First-principles data

A 2D sheet of ordered GeSTe0.5Se0.5 (+1.6% biaxial strain in its plane) was studied in DFT-PBE (remark: doubtful), where its work function equals 5.03 eV.

Within WC, a 2D sheet of Nb3WS4Se4 (remark: doubtful) is found to have a work function of 5.58 eV.